| Formula | System | Functional | Remark | Standard Gibbs energy change at 25 °C [kJ/mol] |
|---|---|---|---|---|
| the aqueous conversion of [TiO(H2PO4)(H2O)4]⁺ (distorted octahedral, singlet, ligand bound by 1 phosphoryl O, protonated at phosphoryl O ×2) to [TiO(H2PO4)(H2O)3]⁺ (square pyramidal, singlet, ligand bound by 1 phosphoryl O, protonated at phosphoryl O ×2) | balanced by liquid water; ligand, in any protonation state: phosphate | r2SCAN-D4/SMD//B3LYP-D4 with no outer waters | not checked against measurements | 8.1 |
| the aqueous conversion of [Ti(C6H4NO2)(OH)3(H2O)] (distorted octahedral, singlet, ligand bound by 1 carboxyl O and 1 ring N) to [Ti(C6H4NO2)(OH)3] (trigonal bipyramidal, singlet, ligand bound by 1 carboxyl O and 1 ring N) | balanced by liquid water; ligand, in any protonation state: picolinate | PBE0-D3(BJ)/SMD//B3LYP-D4 with no outer waters | not checked against measurements | 1.0 |